DFT results

crystal, case, theory, remark, result
a free-standing (111) film of 5 cation layers cut from cubic P-43m HfO2, with 2 × (O replaced by 2 F) on each face per 44 Å² cell, r²SCAN+rVV10, "not checked against measurements; the film left that phase as it relaxed, and what it became depends on the search", "percentage change from bulk in the separation of cation layers 1 and 2 (labelled from the surface inwards, mean of upper and lower faces) 6.5 %; percentage change from bulk in the separation of cation layers 2 and 3 (labelled from the surface inwards, mean of upper and lower faces) 6.5 %"
"m-Hf0.5Zr0.5O2 (001) slab in vacuum (P21/c, 4 cation layers)", "plane-by-plane Hf/Zr ordering, uncovered surfaces", r²SCAN+rVV10, this method missed its lab check, "cation interlayer relaxation Δd_1,2 vs. bulk (counted from the higher-E_vac surface) 2.1 %; cation interlayer relaxation Δd_2,3 vs. bulk (counted from the higher-E_vac surface) 2.1 %; cation interlayer relaxation Δd_3,4 vs. bulk (counted from the higher-E_vac surface) 2.0 %"
isolated slab with 8 metal-atom layers built from bulk P42/nmc ZrO2 in the (001) orientation, "bare slab, Miller indices for a 3.6 × 3.6 × 5.2 Å cell", r²SCAN+rVV10, this method missed its lab check, "percentage change from bulk in the separation of cation layers 1 and 2 (labelled from the surface inwards, mean of upper and lower faces) 1.7 %; percentage change from bulk in the separation of cation layers 2 and 3 (labelled from the surface inwards, mean of upper and lower faces) 0.8 %; percentage change from bulk in the separation of cation layers 3 and 4 (labelled from the surface inwards, mean of upper and lower faces) 0.3 %; percentage change from bulk in the separation of cation layers 4 and 5 (labelled from the surface inwards, mean of upper and lower faces) 0.2 %"